{"compound": "HfTiZr2S6Se2", "space_group": "Cm, monoclinic", "method": "rVV10", "remark": "doubtful: the cell and its end members may not have kept one structure", "mixing energy relative to HfZrS3Se and TiZrS3Se in the Pm structure [meV/atom]": 3.944}